At the DFT (PBEsol) level, antisite disorder in ScSi in Cmcm (degree of long-range order η = 0.75, 1 for perfect order, 0 for a random alloy) (remark: the lattice partly rebuilt itself on relaxing; a cell changed shape, which a film might not allow; not fully relaxed) shows a typical dNN(Sc–Sc) of 3.15 angstrom, a typical shortest Sc–Si distance for each Sc atom of 2.69 angstrom and a typical dNN(Si–Si) of 2.41 angstrom.